Simulation summary

Mo(CO)6 adsorbed on bare CoSi2(111), ending in a Si-Co-Si trilayer, coverage 0.91 per nm², intact | rev-vdW-DF2 (remark: at best metastable, as a reacted form is lower in r2SCAN+rVV10) | shortest interfacial C-Co bond, adsorbate C to substrate Co 1.78 angstrom
CH3NCCH adsorbate on the Al/Co-terminated CoAl(110) facet | rev-vdW-DF2 | nearest-neighbour C_ads–Co_surf distance 1.90 angstrom | nearest-neighbour C_ads–Al_surf distance 2.11 angstrom | nearest-neighbour N_ads–Al_surf distance 2.00 angstrom | nearest-neighbour N_ads–Co_surf distance 2.05 angstrom | C-H bond length of the adsorbed species 1.10 angstrom | intra-adsorbate C–C bond length 1.40 angstrom
CH3NC(CH3)NCH2 adsorbed on the Co (0001) facet | rev-vdW-DF2 | nearest-neighbour C_ads–Co_surf distance 1.99 angstrom | nearest-neighbour N_ads–Co_surf distance 1.97 angstrom | longest C–N bond in the adsorbed species 1.46 angstrom | intra-adsorbate C–C bond length 1.50 angstrom